formula	symmetry	system	method	remark	result
reaction Ni(CO)(PH₃)(g) → Ni(PH₃)(g) + CO(g)	-	-	r²SCAN-D4//ωB97X-D3(BJ)	not checked against measurements	bond strength (BDE, 0 K) 2.55 eV
monoclinic (P21/c) Hf0.5Zr0.5O2 with Mo on 12.5% of the cation sites and compensating vacancies on 6.25% of the cation sites	-	stress-free, one quasi-random Zr14Hf12Mo4O64 cell	DFT-HSE06	not checked against measurements	calculated VBM–CBM gap (counting any defect levels) 3.53 eV
aluminum-doped SiGe (F-43m) with a dopant concentration of 8.7×10²⁰ atoms/cm³ (3.7% of the germanium replaced)	-	periodically doped ordered alloy, neutral impurities, r2SCAN cell parameters from before doping, excluding SOC	TASK on r²SCAN geometries	the same calculation in HSE06 missed its lab check	optical effective mass of holes m*_opt 0.308 mₑ; unscreened Drude plasma energy 1.97 eV
In₂O₃ in the amorphous phase	-	In atom (bonded to 5 O; 3.18 Å from the defect) at an O vacancy (charge +2; the missing O was bonded to 4 In; nearest metals In at 2.0 Å, In at 2.4 Å, In at 2.5 Å, In at 2.7 Å and In at 3.2 Å)	DFT-r2SCAN	not checked against measurements; a learned potential made the glass; includes a lasting rearrangement of the glass; without the cell's charged background, about 0.2 eV higher per unit of positive charge; with the core hole its sign may differ	In 1s XPS binding energy shift (initial-state approximation) referenced to the mean of all In sites in the defect-free film 0.04 eV; initial-state ΔBE(In 1s) vs. the same atom without the defect 0.03 eV
clean Ru(0001) surface	-	reaction [C5H7O2]* + Ru(PhEt)(Et-chd) → [C5H7O2]Ru(PhEt)* + Et-chd (Ru(PhEt)(Et-chd) = (1-ethyl-1,4-cyclohexadiene)(ethylbenzene)ruthenium) at a full inhibitor layer of acetylacetone (enol) (bound by Hacac → C5H7O2* + ½ H2; 2.5 per nm²), less one molecule per cell,, in-plane cell area 1.57 nm², pressure of the gas 10 Pa	transition-state theory on optB88-vdW//r²SCAN+rVV10	not checked against measurements; from a constrained structure, not a true saddle; the constraint may raise the top; the true top may be higher; with estimated vibrations	Arrhenius activation energy of the surface reaction starting from the adsorbed state at 250 °C 2.20 eV; log10 of the rate constant from the adsorbed state in s⁻¹ at 250 °C -6.2; log10 of the reaction probability per surface collision at 250 °C -13.4
4H-SiC	-	Cr_Si defect, lowest formation energy configuration for each q	DFT-HSE06	not checked against measurements	ε(0/-1) − E_VBM at ΔV/V = -1.5% (hydrostatic) 2.462 eV; ε(0/-1) − E_VBM at ΔV/V = +1.5% (hydrostatic) 2.367 eV; CTL (0/-1) referenced to the valence band edge, -2% in-plane biaxial strain on (001) 2.500 eV; CTL (0/-1) referenced to the valence band edge, +2% in-plane biaxial strain on (001) 2.147 eV; ε(0/-1) − E_VBM for the lowest-energy orientation under [100] uniaxial stress at -1% strain 2.352 eV; ε(0/-1) − E_VBM for the lowest-energy orientation under [100] uniaxial stress at +1% strain 2.312 eV
methylated a-SiO₂ representing SiOCH, with surface densities of 2.8 nm⁻² for Si-CH₃ and 1.4 nm⁻² for OH	-	reaction [C4H12NSi]* + Ru(PhEt)(Et-chd) → [C4H12NSi]Ru(PhEt)* + Et-chd (Ru(PhEt)(Et-chd) = (1-ethyl-1,4-cyclohexadiene)(ethylbenzene)ruthenium) at a full inhibitor layer of bis(dimethylamino)dimethylsilane (bound by SiMe2(NMe2)2 + H* → SiC4H12N* + C2H7N; 0.7 per nm²), in-plane cell area 1.45 nm², pressure of the gas 10 Pa	transition-state theory on r²SCAN+rVV10	not checked against measurements; from a constrained structure, not a true saddle; one patch of a glass that a learned potential made; the slab may have a lower form; with estimated vibrations	lg(A/s⁻¹) for the forward reaction of the adsorbed reactant, T = 250 °C 12.6; log10 of the rate constant from the adsorbed state in s⁻¹ at 250 °C -14.9
HfO₂	P4₂/nmc, no. 137	Moᵢ defect	r²SCAN with HSE06 band edges	a lower state may be missing; less sure for a partly filled d or f shell; an unsure finite-size correction; the host's gap may be too narrow	E(+4/+3) - E_VBM 2.68 eV; E_CBM - E(+4/+3) 3.68 eV; E(+3/+2) - E_VBM 2.92 eV; E_CBM - E(+3/+2) 3.44 eV
gaseous 1,2,4,5-C6H2F4	-	name: 1,2,4,5-tetrafluorobenzene	PBE0-D3(BJ)//ωB97X-D3(BJ)	this method's mean absolute error is over its lab check's limit; the ion is at best metastable	electron affinity E(optimized neutral) − E(optimized anion) -0.16 eV
the reaction Al(CH3CH(CH2)CH3)F2* → AlF2* + CH3CH(CH2)CH3* on Al-terminated RuAl(100)	-	-	r²SCAN+rVV10//rev-vdW-DF2	this method puts whole depositions too far uphill	reaction energy with each species adsorbed separately 1.20 eV
hydrolysis of the Si–N bond in the silicon nitride cluster model Si(NH₂)(OH)₂-NHSiH₃ by water in aqueous solution	-	associative pathway in pure water, 3 extra explicit H2O	ωB97M-V/SMD//B3LYP-D4	this method missed its lab check; in ωB97M-V/SMD it lies below a neighboring minimum, so is no barrier from that side	relative Gibbs energy of the third transition state (hydrogen transfer, 25 °C, separated reactants = 0) 28.6 kJ/mol; ΔG_TS4 relative to the sum of the isolated reactants (Si-N scission, T = 25 °C) 16.2 kJ/mol
amorphous InGaZnO4	-	O atom (neighbours Ga at 2.05 Å (which has 6 O), In at 2.11 Å (6 O), In at 2.15 Å (3 O), In at 2.25 Å (5 O); 2.14 Å from the defect) at an O vacancy (charge 0; the missing O was bonded to 3 In and 1 Ga; nearest metals In at 1.7 Å, In at 2.2 Å, Ga at 2.2 Å, In at 2.3 Å and Ga at 3.5 Å), 1 eV broadening, energy scale calibrated to ZnO's measured peak	LAK with a full core hole on r²SCAN geometries	such values missed their lab check; a learned potential made the glass; it may ionize in a larger cell	photon energy at which the O K-edge absorption cross section first reaches 0.25 Mb 531.42 eV; centre of gravity of the oxygen K-edge X-ray absorption spectrum over 528–548 eV 538.51 eV; O K-edge XANES peak energy (peak 1 of 4) 534.7 eV; absorption peak position E_peak at the O K edge (peak 2 of 4) 539.7 eV; O K-edge XANES peak position (peak 3 of 4) 541.4 eV; energy position of peak 4 of 4 in the O K-edge X-ray absorption near-edge structure 546.6 eV
helium–lead neutral-atom pair in isolation	-	lowest state found, impact parameter b = 0, vs. Ecm	scalar-relativistic LDA	not checked against measurements	distance of closest approach at 300 eV 0.4941 Å; distance of closest approach at 1000 eV 0.3129 Å; distance of closest approach at 3000 eV 0.1894 Å
dissociation of adsorbed CH₂CCHCC into adsorbed CHCCHCC and H on the Al/Rh-terminated RhAl(110) surface	-	-	harmonic transition-state theory on rev-vdW-DF2	this method missed its lab check on barriers	decadic logarithm of the forward rate coefficient in s⁻¹ at 200 °C 8.6; decadic logarithm of the forward rate coefficient in s⁻¹ at 300 °C 9.6; decadic logarithm of the forward rate coefficient in s⁻¹ at 400 °C 10.2; lg(k_rev/s⁻¹) at 300 °C, site-normalised, unit coverages 7.1
O vacancy near the amorphous Al₂O₃/amorphous InGa₃Zn₂O₈ interface	-	2.6 Å into the amorphous InGa3Zn2O8 from interface 1, total charge +1, reaction: H in the O vacancy → the vacancy + H on a nearby anion	r²SCAN + harmonic transition-state theory	one path at one site in one model; the products have a lower arrangement; only H's modes are counted; no tunnelling; not checked against measurements	hydrogen/deuterium rate ratio of the back reaction at 125 °C 5.2; hydrogen/deuterium rate ratio of the back reaction at 400 °C 2.7
a free-standing (-101) film of 8 cation layers cut from monoclinic (P21/c) Hf0.5Zr0.5O2	-	Hf and Zr in alternate planes, with 1 × (3 O replaced by 2 N) on each face per 35 Å² cell	LDA on r²SCAN+rVV10 geometries	not checked against measurements	surface energy (mean of both faces, relative to the crystal and free NH3 and H2O at 0 K) 3.67 J m-2; relative energy (references: monoclinic P21/c bulk, free NH₃ and free H₂O, 0 K) 1002.5 meV per cation; net energy cost per swap of 3 O in the bare film for 2 N, supplied by NH₃ with loss of H₂O (negative if downhill) 4.569 eV; absolute difference in E_vac between the top and bottom surfaces 0.01 eV
NH₂/NH-terminated β-Si₃N₄(0001) with 6.0 NH₂ nm⁻² and 6.0 NH nm⁻²	-	C atom (in C7H13HfN2; bonded to 3 H and N; one of 2 alike) of the adsorbed product of the step N-Hf(C5H5)(NMe2)2* + NH3 → N-Hf(C5H5)(NH2)(NMe2)* + HNMe2 (earlier: HfCp(NMe2)3 binds at N-H and loses NMe2 as HNMe2), surface coverage 0.67 nm⁻²	r²SCAN on r²SCAN+rVV10 geometries	the product may have lower forms	net Bader charge of the carbon atom in the ground state 0.36 e; net Bader charge of the core-ionized carbon atom, core-hole charge included -0.76 e; Bader electrons gained by the adsorbate upon core-hole creation (overestimates the charge transfer) 0.11; full span of initial-state C 1s XPS shifts within the set of like atoms (highest − lowest) 0.11 eV
second intermediate in the aqueous cleavage of the Si-N bond of SiF3-N(SiH3)2 (a cluster model of silicon nitride) by F⁻	-	3 further explicit waters, etchant at 1 mol/L, associative path; at this point: adduct	B3LYP-D4/C-PCM	-	r(Si–N_leaving) 1.818 Å; Si-O bond length (entering group) 1.964 Å; ∠(new ligand–central atom–leaving group) 88 degrees
Sc solute at the Σ9(114)[11̄0] STGB in bcc Mo	-	1 solute atom per 0.84 nm²	DFT-r2SCAN	this method missed its lab check	energy change on moving the solute from a substitutional site in bulk Mo to the most stable segregation site -1.38 eV
the reaction CH2CCH2* → CH2CCH* + H* on Al-terminated θ-CuAl2(001)	-	-	harmonic transition-state theory on optB88-vdW//rev-vdW-DF2	the same calculation in rev-vdW-DF2 missed its lab check on barriers; the surface itself rearranges	decadic logarithm of the forward rate coefficient in s⁻¹ at 200 °C 1.1; decadic logarithm of the forward rate coefficient in s⁻¹ at 300 °C 3.2; decadic logarithm of the forward rate coefficient in s⁻¹ at 400 °C 4.7; lg(k_rev/s⁻¹) at 300 °C, site-normalised, unit coverages 3.5; log10 of the fraction of gas-phase collisions with the surface that lead to reaction at 300 °C 0.0
p(2×2) asymmetric-dimer reconstruction of clean Si(100)	-	surface Si atom (bonded to 3 Si, and to C of the adsorbate; 0.3 Å below the adsorbate-free surface's top heavy atom) beside reacted AlHMe2 (split into CH4Al (on Si) and CH3 (on Si)), surface coverage 0.85 nm⁻²	PBEsol ΔSCF on r²SCAN+rVV10 geometries	its lab check passed, but had no case like this; other products may be lower	Si 2p3/2 BE (vs. E_vac of the adsorbate-free surface, one-point calibration to experiment) 104.25 eV; ΔEB(Si 2p3/2) relative to the substrate line -0.09 eV
polar orthorhombic (Pca21) ZrO2 with Ti on 18.8% of the cation sites	-	stress-free, one quasi-random Zr26Ti6O64 cell, single domain, axis 1 the long one and 3 along the polarization as counted from fluorite	DFT-PBEsol	not checked against measurements; functionals disagree widely	effective d33,f of a film clamped by its substrate, along c -9.25 pm/V
gaseous ZnFCl	-	name: chlorofluorozinc	ωB97X-D3(BJ)	-	energy of zero-point vibrations 0.086 eV
a-Al₂O₃ with an OH site density of 7.2 sites/nm²	-	Mo(CO)6 adsorbed on a full inhibitor layer of (dimethylamino)trimethylsilane (bound by SiMe3(NMe2) + H* → SiC3H9* + C2H7N; 2.7 per nm²), slab cell with a surface area of 1.11 nm²	rev-vdW-DF2//r²SCAN+rVV10	not checked against measurements; one patch of a glass that a learned potential made; the slab has a lower form	non-dissociative adsorption energy (negative if bound) -0.53 eV